Within DFT-r2SCAN, Y2IrAs (Amm2) is found to have a cell volume per atom of 22 Å^3/atom.

Within r2SCAN+rVV10, Rb3Pm2TmSe6 (C2/m) is found to have a conduction-band density-of-states effective mass of 1.3 m₀, an effective DOS Nc (T = 300 K) of 3.9e+19 cm^-3, an energy separation to the next conduction band of 0.30 eV, a hole effective mass mh* of 0.74 m₀, a m*_DOS,h of 1.4 m₀ and an effective density of states in the valence band at room temperature of 4.2e+19 cm^-3.

Within r2SCAN+U, Pb2MnWO6 (Fm-3m) is found to have an average Bader volume per Pb atom of 20.1 Å3, an average Bader volume per Mn atom of 9.0 Å3, an average Bader volume per W atom of 8.2 Å3 and an average Bader volume per O atom of 12.6 Å3.

Within DFT-r2SCAN, NbVSi (Pnma) is found to have a Nb 4d projected DOS at the Fermi level (states/eV per Nb atom) of 0.48, a V 3d projected DOS at the Fermi level (states/eV per V atom) of 0.56 and a Si 3p projected DOS at the Fermi level (states/eV per Si atom) of 0.050.

Ta2MnPd9 (P4/mmm) was studied in DFT-r2SCAN, where its largest on-site spin moment (sphere-integrated) equals 4.33 μ_B.

Within DFT-r2SCAN, Sr3In2O6 (I4/mmm) is found to have an effective mass of electrons of 0.35 m₀.

scandium sesquiselenide (Sc2Se3) (Fddd) was studied in DFT-r2SCAN, where its splitting of the top two valence bands equals 0.00 eV.

Within DFT-r2SCAN, Ca3Cu2In7 (R-3m) is found to have a Fermi-level density of states of 0.36 per eV per atom.

Ta2NbGa (P4/mmm) was studied in DFT-r2SCAN, where its average Bader volume per Ta atom equals 17.4 Å3, its average Bader volume per Nb atom equals 16.3 Å3 and its average Bader volume per Ga atom equals 17.2 Å3.

Within DFT-r2SCAN, PtSc6O12 (R-3) is found to have a cell volume per atom of 11 Å^3/atom.

LiBaAuS2 (P2/c) was studied in r2SCAN+rVV10, where its mh* at 6° from [10−1] equals 0.61 m₀, its mh* (∥ b) equals 0.98 m₀ and its mh* at 9° from [101] equals 1.2 m₀.

Within DFT-r2SCAN, RhPd3Sn4 (Pm) is found to have an elastic modulus c46 of -1.8 GPa.

Cu4Zn5 (I4/mmm) was studied in DFT-r2SCAN, where its Cu 3d projected DOS at the Fermi level (states/eV per Cu atom) equals 0.069 and its Zn 3d projected DOS at the Fermi level (states/eV per Zn atom) equals 0.006.

VTeSe4 (C2/m) was studied in r2SCAN+rVV10, where its enthalpy of formation equals -0.4 eV atom⁻¹.

lithium orthotitanate (Li4TiO4) (Cmcm) was studied in r2SCAN + SOC, where its spin splitting of the valence band equals 0.00 meV, its linear-in-k valence-band spin-splitting parameter equals 0.00 eV Å, its conduction-electron spin splitting equals 0.00 meV and its spin-splitting parameter α of the conduction band equals 0.00 eV Å.

Within DFT-r2SCAN, BaMn2Ge2 (I4/mmm) is found to have a ρλ along the worst axis of 181 ×10⁻¹⁶ Ω m².

Within DFT-r2SCAN, ordered Ba0.5Sr0.5Pt4B (P6/mmm) is found to have a Ba 5d projected DOS at the Fermi level (states/eV per Ba atom) of 0.10, a Sr 4d projected DOS at the Fermi level (states/eV per Sr atom) of 0.066, a Pt 5d projected DOS at the Fermi level (states/eV per Pt atom) of 0.49 and a B 2p projected DOS at the Fermi level (states/eV per B atom) of 0.17.

Within DFT-r2SCAN, LaSc2Pt4Al (R-3m) is found to have a Pt 5d orbital occupancy per atom of 9.0, a normalized first moment of the occupied Pt 5d projected density of states about EF of -3.64 eV, an Al 3p orbital occupancy per atom of 2.3 and a normalized first moment of the occupied Al 3p projected density of states about EF of -4.34 eV.

Zr4MnCu3 (P4/mmm) was studied in DFT-r2SCAN, where its ε2^inter(0.5 eV) equals 76, its ε2^inter(0.75 eV) equals 56, its ε2^inter(1 eV) equals 34, its ε2^inter(1.25 eV) equals 22, its ε2^inter(1.5 eV) equals 17 and its ε2^inter(2 eV) equals 14.

Within DFT-r2SCAN, Y2CuAu3Ge4 (P-4m2) is found to have an optical reflectivity R at 450 nm of 53 %, an optical reflectivity R at 550 nm of 55 %, an optical reflectivity R at 633 nm of 56 % and an optical reflectivity R at 650 nm of 55 %.

Within DFT-r2SCAN, AlIrF6 (R-3) is found to have an elastic shear modulus of 43.3 GPa, a modulus of elasticity of 102 GPa, a Poisson ratio of 0.18, a density of 6.12 g/cm^3, a bulk modulus −V(∂P/∂V) of 50.3 GPa and an elastic anisotropy (universal index) of 4.8.

Within r2SCAN+rVV10, Cs6Au3I2Br (C2/m) is found to have an energy above the ground-state hull of 82 meV per atom, an E_coh per atom of 2.73 eV atom⁻¹, a density of 4.83 g/cm^3 and an energy of formation including the spin-orbit interaction of -0.985 eV atom⁻¹.

InRh3Te5 (P2/m) was studied in DFT-r2SCAN, where its Fermi-level density of states equals 0.39 per eV per atom.

Eu2AsBr (R-3m) was studied in DFT-HSE06, where its calculated band gap equals 0.6 eV.

Within DFT-r2SCAN, ZrTiV4 (I-4m2) is found to have a distance between nearest vanadium atoms of 2.48 Å, a NN Ti–V separation of 2.83 Å and a NN Zr–V separation of 3.00 Å.

SrGa2SiO6 (C2/c) was studied in DFT-r2SCAN, where its average Bader volume per Sr atom equals 16.6 Å3, its average Bader volume per Ga atom equals 9.5 Å3, its average Bader volume per Si atom equals 2.7 Å3 and its average Bader volume per O atom equals 16.2 Å3.

La2MgIn (P4/mmm) was studied in DFT-r2SCAN, where its optical reflectivity R at 450 nm equals 59 %, its optical reflectivity R at 550 nm equals 57 %, its optical reflectivity R at 633 nm equals 58 % and its optical reflectivity R at 650 nm equals 58 %.

Ca4Pd (I41/amd) was studied in DFT-r2SCAN, where its electric field gradient (EFG) Vzz at calcium nuclei equals -1.96 ×10²¹ V/m², its EFG asymmetry (Ca) equals 0.49, its modulus of the calcium nuclear quadrupole coupling e²Qq/h equals 1.93 MHz, its highest Ca NQR frequency equals 0.403 MHz, its electric field gradient (EFG) Vzz at palladium nuclei equals -7.28 ×10²¹ V/m² and its EFG asymmetry (Pd) equals 0.00.

Within DFT-r2SCAN, ScMgGa (P63/mmc) is found to have an enthalpy of formation of -0.4 eV atom⁻¹.

Within DFT-r2SCAN, PdAu2Bi (Pmmn) is found to have a volume-normalised absorption cross-section of a small spherical particle in water over 400–700 nm of 15 μm²/μm³ and a volume-normalised absorption cross-section of a small spherical particle in water over 700–1350 nm of 3.6 μm²/μm³.

Rb3Na2IrO6 (C2/m) was studied in DFT-r2SCAN, where its m(Ir) equals 0.79 μ_B.

Within DFT-r2SCAN, YRh2Ga (R-3m) is found to have a bulk modulus B of 154 GPa.